First-principles data

| formula | symmetry | system | method | remark | net spin magnetisation per cell [μ_B] | largest single-site spin moment (m_max) [μ_B] |
|---|---|---|---|---|---|---|
| CsGaSe2 | C2 | neutral Cs vacancy, 32-atom cell | r2SCAN+rVV10 | - | 1 | 0.093 |
| PtAgRbF6 | P312 | O-for-F substitution (O_F), 5.56% O doping | PBEsol | - | 1 | 0.415 |
| Cd5MgS6 | R3 | Sb-for-S substitution (Sb_S) (site 4 of 4), 16.7% Sb doping | PBEsol | doubtful | 0.425 | 0.126 |
| PbB2ZrO6 | R-3 | Ga-for-Pb substitution (Ga_Pb), sublattice concentration 1/7 | r2SCAN+rVV10 | - | 1 | 0.404 |
| lenaite (silver iron disulfide) | - | Pb-for-Ag substitution (Pb_Ag), sublattice concentration 1/16 | vdW-DF-cx | doubtful | 0.096 | 3.165 |
| MnCaCsCl6 | C2 | I-for-Cl substitution (I_Cl) (site 1 of 3), sublattice concentration 1/18 | LDA+U | - | 12 | 4.053 |
| Ga2SnI6 | R3 | In substituting for Sn, 1 in 4 | r2SCAN+D3(BJ) | - | 1 | 0.332 |
| Sn2CaS5 | Pmmn | neutral vacancy on the Ca sublattice (V_Ca), 32-atom simulation cell | PBEsol+D3(BJ) | - | 2 | 0.457 |
| TiSrP2O8 | C2/c | Cl-for-O substitution (Cl_O) (site 4 of 4), 6.25% Cl doping | LDA | doubtful | 0.343 | 0.303 |
| rubidium hexafluorogermanate | P63mc | Ba-for-Rb substitution (Ba_Rb) (site 1 of 2), sublattice concentration 1/8 | r2SCAN+D3(BJ) | - | 1 | 0.273 |
| TiCu3LiTe4 | P-43m | Cd-for-Li substitution (Cd_Li), sublattice concentration 1/4 | PBEsol | - | 1 | 0.201 |
| scheelite-type yttrium vanadate | - | W-for-vanadium substitution (W_V), sublattice concentration 1/4 | PBEsol | - | 1 | 0.241 |